First-principles data

formula & symmetry & system & method & theoretical bandgap [eV] \\
\hline
tetragonal Ir$_{4}$Zn$_{5}$ & I4/mmm, tetragonal & (110) facet, 5.6 Å thick layer & HSEsol & 0.00 \\